Task: estimate the r2SCAN on r2SCAN+rVV10 geometries result for a surface N atom (bonded to 2 Si, and to Si of the adsorbate; level with the adsorbate-free surface's top heavy atom; one of 2 alike) beside reacted SiCl4 (split into Cl2Si (on N) and 2 × Cl (on Si)) on bare β-Si3N4(10-10) (coverage 0.76 per nm²) (remark: other products may be lower).
Answer: Q_Bader of N (ground state) -2.28 e, final-state partial charge on N from Bader analysis, including the charge of the core hole -1.71 e and range of initial-state N 1s core-level shifts among like atoms (max − min) 0.06 eV